Computed values

At the r²SCAN+SOC level, MnCo2Si (space group P4/mmm, No. 123) shows an orbital moments (spins along c, Co) of 0.023 μB, an orbital moments (spins along c, Mn) of 0.014 μB, an orbital moments (spins along a, Co) of 0.023 μB and an orbital moments (spins along a, Mn) of 0.016 μB.